At the r2SCAN+rVV10//rev-vdW-DF2 level, the reaction CH3I* → CH3* + I* on Si-terminated hexagonal MoSi2(10-11) (remark: not checked against measurements; the surface itself rearranges) shows a reaction energy relative to isolated adsorbed species, without coadsorbate interactions of -2.02 eV.
At the PBEsol (partly with r2SCAN force constants) + T-matrix and Boltzmann transport level, P at the As position in zinc-blende indium arsenide in F-43m, #216 (charge-neutral) (remark: the same calculation in r2SCAN missed its lab check; the host's gap nearly or wholly closes in this functional) shows a 300 K lattice thermal conductivity at a defect density of 1E17 cm-3 of 20.8 W/m-K, a κ_lat(300 K) at a defect concentration of 1×10¹⁸ cm⁻³ of 20.8 W/m-K, a 300 K lattice thermal conductivity at a defect density of 1E19 cm-3 of 20.5 W/m-K, a lattice heat conductivity for 1 × 10²⁰ defects per cubic centimetre at 300 K of 18.8 W/m-K and a phononic thermal conductivity at 300 K with 1 × 10²¹ defects per cubic centimetre of 12.8 W/m-K.
At the ωB97M-V/SMD//B3LYP-D4 with no outer waters level, the aqueous species Hf(H3SiO4)(OH)5²⁻ (octahedral, singlet, ligand bound by 1 O, protonated at O ×3; ligand, in any protonation state: silicate) shows a Hf-O(ligand) bond order (Wiberg) of 0.57, a min. Hf–O(hydroxo) Wiberg bond order (WBO) of 0.54 and a maximum Hf–OH Wiberg bond index of 0.68.
At the r2SCAN molecular dynamics level, one impact of a neutral 25 eV H atom on amorphous SiO2 slab bearing 1.4 free OH groups per square nanometer (incident along the normal, aimed at a point 0.1 Å from the highest Si atom, on a line that passes 1.28 Å from O at the top and 1.96 Å from H 0.1 Å above the top, slab at 0 K, depths below the host's highest atom, negative above it) (remark: the pseudopotentials make the closest collision's repulsion too low; one trajectory, not a mean; a learned potential made the glass) shows a kinetic energy (KE) of the substrate atoms at a simulation time of 5.7 fs of 2.65 eV, a kinetic energy (KE) of the substrate atoms at a simulation time of 6.8 fs of 2.72 eV, a kinetic energy (KE) of the substrate atoms at a simulation time of 7.7 fs of 2.50 eV, a kinetic energy (KE) of the substrate atoms at a simulation time of 8.7 fs of 2.20 eV, a kinetic energy (KE) of the substrate atoms at a simulation time of 9.7 fs of 1.89 eV and a kinetic energy (KE) of the substrate atoms at a simulation time of 50 fs of 1.27 eV.